{"formula": "wurtzite GaN", "sg": "P63mc", "case": "Ge on N's site, charge +1, spin 1, about C3v symmetry, nucleus: Ga with 3 N at 1.94 Å and 1 Ge at 2.26 Å, 2.26 Å from the atom with the most spin", "xc": "HSE06 hybrid DFT", "remark": "the isotropic part lacks core polarization", "A_iso(⁶⁹Ga) [MHz]": -58.3, "anisotropic part (A∥ − a_iso)/2 of the ⁶⁹Ga hyperfine interaction [MHz]": -1.93}
{"formula": "β-Ga2O3", "sg": "C2/m", "case": "vacancy of Ga, charge -1, spin 1, on the Ga site with 4 O at a mean 1.84 Å, about C2h symmetry, nucleus: Ga with 6 O at 1.92 to 2.09 Å, 1.97 Å from the atom with the most spin, mean of 4 alike", "xc": "HSE06 hybrid DFT", "remark": "the isotropic part lacks core polarization", "A_iso(⁶⁹Ga) [MHz]": -43.2, "anisotropic part (A∥ − a_iso)/2 of the ⁶⁹Ga hyperfine interaction [MHz]": -0.22}